Simulation summary

amorphous indium gallium zinc oxide with an atomic ratio of In:Ga:Zn = 2:2:1, Ga atom (with a share of the trapped electrons; neighbours O at 1.87, 1.89 and 1.94 Å; nearest metal In at 2.65 Å; 4.68 Å from the defect) at interstitial H (charge -1; as a hydroxyl; nearest metals Ga at 2.3 Å, In at 2.5 Å, In at 2.7 Å, In at 2.9 Å and Zn at 3.2 Å) / LAK on r2SCAN geometries (remark: such values missed their lab check; a learned potential made the glass; metals trap two of the electrons, and in HSE06 such forms are almost never as stable as charge +1) / ⁷¹Ga quadrupolar coupling constant C_Q -18.2 MHz / electric-field-gradient (EFG) asymmetry η 0.69
amorphous In-Ga mixed oxide with a molar In-to-Ga ratio of 1:2, Ga atom (bonded to 5 O; 3.80 Å from the defect) at an O vacancy holding one H (charge -1; as H on metal; the missing O was bonded to 4 Ga; nearest metals Ga at 1.7 Å, Ga at 2.0 Å, Ga at 2.2 Å, Ga at 2.2 Å and Ga at 3.3 Å) / r²SCAN (remark: such values missed their lab check; a learned potential made the glass; it may ionize in a larger cell; metals trap two of the electrons, and in HSE06 such forms are almost never as stable as charge +1) / ⁷¹Ga quadrupolar coupling constant C_Q -12.0 MHz / electric-field-gradient (EFG) asymmetry η 0.84
amorphous Ga2O3, Ga atom (with a share of the trapped electrons; neighbours O at 1.89, 1.94 and 1.95 Å; nearest metal Ga at 2.37 Å; 3.26 Å from the defect) at interstitial H (charge -1; as a hydroxyl; nearest metals Ga at 2.4 Å, Ga at 2.7 Å, Ga at 2.8 Å, Ga at 2.9 Å and Ga at 3.1 Å) / HSE06 on r2SCAN geometries (remark: such values missed their lab check; a learned potential made the glass; metals trap two of the electrons, and in HSE06 such forms are almost never as stable as charge +1; the sign means little, as η is near 1) / ⁷¹Ga quadrupolar coupling constant C_Q -23.4 MHz / electric-field-gradient (EFG) asymmetry η 0.96
a-InGaZnO4 cooled at a rate of 270 × 10¹² K/s, Ga atom (bonded to 4 O; 3.63 Å from the defect) at an O vacancy (charge +2; the missing O was bonded to 1 In and 2 Zn; nearest metals Zn at 2.6 Å, Zn at 2.7 Å, In at 3.1 Å, Zn at 3.5 Å and Ga at 3.6 Å) / r²SCAN (remark: such values missed their lab check; a learned potential made the glass; includes a lasting rearrangement of the glass) / ⁷¹Ga quadrupolar coupling constant C_Q 19.0 MHz / electric-field-gradient (EFG) asymmetry η 0.24
amorphous indium gallium zinc oxide with an atomic ratio of In:Ga:Zn = 2:3:1, Ga atom (bonded to 4 O; 2.76 Å from the defect) at interstitial H (charge -1; as H on metal; nearest metals Ga at 1.8 Å, In at 2.0 Å, Ga at 2.8 Å, Ga at 3.0 Å and Ga at 3.2 Å) / r²SCAN (remark: such values missed their lab check; a learned potential made the glass; usually not the lowest form at this charge) / ⁷¹Ga quadrupolar coupling constant C_Q 18.9 MHz / electric-field-gradient (EFG) asymmetry η 0.63
amorphous In-Ga-Zn oxide (In:Ga:Zn = 1:1:4), Ga atom (bonded to 4 O; 3.77 Å from the defect) at interstitial H (charge +1; as a hydroxyl; nearest metals Zn at 2.5 Å, Zn at 2.5 Å, In at 2.6 Å, Zn at 2.7 Å and In at 2.7 Å) / HSE06 on r2SCAN geometries (remark: such values missed their lab check; a learned potential made the glass; includes a lasting rearrangement of the glass) / ⁷¹Ga quadrupolar coupling constant C_Q 16.5 MHz
amorphous In-Ga mixed oxide with a molar In-to-Ga ratio of 1:5, Ga atom (bonded to 4 O; 3.88 Å from the defect) at an O vacancy holding one H (charge -1; as H on metal; the missing O was bonded to 3 Ga; nearest metals Ga at 2.1 Å, Ga at 2.2 Å, Ga at 2.3 Å, Ga at 3.1 Å and Ga at 3.7 Å) / HSE06 on r2SCAN geometries (remark: such values missed their lab check; a learned potential made the glass; metals trap two of the electrons, and in HSE06 such forms are almost never as stable as charge +1; includes a lasting rearrangement of the glass) / ⁷¹Ga quadrupolar coupling constant C_Q 12.1 MHz
amorphous indium gallium zinc oxide with an atomic ratio of In:Ga:Zn = 1:4:1, Ga atom (bonded to 4 O; 3.35 Å from the defect) at an O vacancy holding two H (charge 0; as two H on metals; the missing O was bonded to 1 In and 2 Ga; nearest metals Ga at 2.1 Å, Ga at 2.4 Å, In at 2.5 Å, Ga at 2.9 Å and Ga at 3.3 Å) / HSE06 on r2SCAN geometries (remark: such values missed their lab check; a learned potential made the glass; the sign means little, as η is near 1) / ⁷¹Ga quadrupolar coupling constant C_Q 18.6 MHz
amorphous Ga-Zn mixed oxide with a molar Ga-to-Zn ratio of 1:1, Ga atom (bonded to 3 O and 1 H; to 4 O without the defect; 1.64 Å from the defect) at an O vacancy holding two H (charge +2; as one H on metal and a hydroxyl; the missing O was bonded to 2 Ga and 1 Zn; nearest metals Ga at 1.7 Å, Ga at 2.1 Å, Zn at 2.2 Å, Zn at 3.3 Å and Zn at 3.5 Å) / r²SCAN (remark: such values missed their lab check; a learned potential made the glass) / ⁷¹Ga quadrupolar coupling constant C_Q 18.2 MHz / electric-field-gradient (EFG) asymmetry η 0.88
amorphous indium gallium zinc oxide with an atomic ratio of In:Ga:Zn = 1:3:2, Ga atom (with a share of the trapped electrons; neighbours O at 1.88, 1.90 and 2.03 Å; nearest metal Zn at 2.47 Å; 1.57 Å from the defect) at an O vacancy holding one H (charge -1; as H on metal; the missing O was bonded to 1 Ga and 3 Zn; nearest metals Ga at 1.6 Å, Zn at 1.6 Å, Ga at 2.0 Å, Ga at 3.2 Å and Ga at 3.3 Å) / r²SCAN (remark: such values missed their lab check; a learned potential made the glass; it may ionize in a larger cell; metals trap two of the electrons, and in HSE06 such forms are almost never as stable as charge +1; the sign means little, as η is near 1) / ⁷¹Ga quadrupolar coupling constant C_Q -21.5 MHz / electric-field-gradient (EFG) asymmetry η 0.91
amorphous indium gallium zinc oxide with an atomic ratio of In:Ga:Zn = 3:1:2, Ga atom (bonded to 5 O; 3.32 Å from the defect) at interstitial H (charge -1; as H on metal; nearest metals Zn at 1.8 Å, In at 1.9 Å, Zn at 2.5 Å, In at 2.7 Å and Ga at 3.3 Å) / HSE06 on r2SCAN geometries (remark: such values missed their lab check; a learned potential made the glass; usually not the lowest form at this charge; includes a lasting rearrangement of the glass) / ⁷¹Ga quadrupolar coupling constant C_Q -26.6 MHz
amorphous Ga-Zn mixed oxide with a molar Ga-to-Zn ratio of 5:1, Ga atom (bonded to 5 O; 3.17 Å from the defect) at interstitial H (charge -1; as a hydroxyl; nearest metals Ga at 2.3 Å, Zn at 2.8 Å, Ga at 3.0 Å, Ga at 3.1 Å and Ga at 3.1 Å) / r²SCAN (remark: such values missed their lab check; a learned potential made the glass; metals trap two of the electrons, and in HSE06 such forms are almost never as stable as charge +1) / ⁷¹Ga quadrupolar coupling constant C_Q 19.9 MHz / electric-field-gradient (EFG) asymmetry η 0.10